Calculated properties

At the r2SCAN meta-GGA level, K2Cu9S6 in P-31m shows a calculated bandgap energy of 0.00 eV.
According to HSE06 hybrid DFT, Ti2(CN2)N2 in P-3m1, #164 has a calculated bandgap energy of 1.84 eV.
According to r2SCAN meta-GGA, NiHf2N2 in I4/mmm, #139 has a calculated bandgap energy of 0.00 eV.
At the r²SCAN+D4 level, LiOH in Ama2 shows a calculated bandgap energy of 5.39 eV.
According to HSE06 hybrid DFT, Lu3Al5O12 in Ia-3d, #230 has a calculated bandgap energy of 6.63 eV. Experiment gives it a band gap of 7.0 eV (garnet).
At the DD-r²SCANH with spin-orbit coupling level, RhPSe in P213 shows a calculated bandgap energy of 1.64 eV.
At the DFT (PBEsol) level, CsTaS3 in P2_12_12_1, #19 shows a calculated bandgap energy of 0.26 eV.
At the DFT (PBE) level, CsS in Immm, #71 shows a calculated bandgap energy of 1.70 eV.
According to r²SCAN0, NaAcF4 in P3, #143 has a calculated bandgap energy of 10.22 eV.
According to PBE0, CsBiF6 in Fm-3m, #225 has a calculated bandgap energy of 6.76 eV.
At the r2SCAN meta-GGA level, LiBeH3 in R-3c, #167 shows a calculated bandgap energy of 2.50 eV.
According to HSE06 hybrid DFT, AgCuSe in Cmcm, #63 has a calculated bandgap energy of 0.68 eV.
At the DFT (PBE) level, V3RhB4 in Pmmm, #47 shows a calculated bandgap energy of 0.00 eV.
According to r2SCAN meta-GGA, UAlSi in P6_3/mmc, #194 has a calculated bandgap energy of 0.00 eV.
At the HSE06 hybrid DFT level, AgAuBr3Cl in Cc, #9 shows a calculated bandgap energy of 1.74 eV.
According to HSE06 hybrid DFT, Ba2ZrGeO6 in Fm-3m has a calculated bandgap energy of 5.60 eV.